Simulation summary

compound & system & method & remark & result \\
\hline
Ta⁺ + Br + 2e⁻ channel of gas-phase TaBr electron ionization & - & r2SCAN-D4//ωB97X-D3(BJ) & not checked against measurements; a ground state's spin is unsure; an atom's spin-orbit lowering may be too small & E$_{th}$ (thermochemical, 0 K) 11.01 eV \\
Ru(EtCp)(dmpd) adsorbed on Ru(0001) precovered with 1.3 (EtCp) per nm² & 1.59 nm² cell, dmpd: 2,4-dimethylpentadienyl & r2SCAN+rVV10//rev-vdW-DF2 & the same calculation in rev-vdW-DF2 missed its lab check on clean surfaces & E$_{ads}$ (negative if bound) -1.52 eV; ΔΔE_ads vs. clean surface (positive = weaker binding) 0.42 eV \\